crystal	symmetry	method	result
Y2MgZrS6	P21/c	HSE06	calculated smallest direct band-gap energy Eg,dir 2.84 eV
MgHfS3	R-3	HSE06	calculated smallest direct band-gap energy Eg,dir 3.10 eV
Ca1 Na2 Nb2 O8 Ta2	Pbcm	HSE06	calculated smallest direct band-gap energy Eg,dir 2.45 eV
LiVRhIn	F-43m	r2SCAN	calculated smallest direct band-gap energy Eg,dir 0.72 eV
As1 Cd1 Sb1	I2_12_12_1	HSE06	calculated smallest direct band-gap energy Eg,dir 1.28 eV
GaSO3Cl2F	P-1	HSE06	calculated smallest direct band-gap energy Eg,dir 6.05 eV
F1 Ge1 Sb1 Se2	C2/m	HSE06+D3	calculated smallest direct band-gap energy Eg,dir 1.29 eV; calculated fundamental gap including spin–orbit effects 1.23 eV; crystallographic density Dx 5.71 g/cm³; energy relative to the most stable decomposition products 91 meV atom⁻¹
W2SiTeSe5	P2	HSE06	calculated smallest direct band-gap energy Eg,dir 1.88 eV; calculated fundamental gap including spin–orbit effects 1.52 eV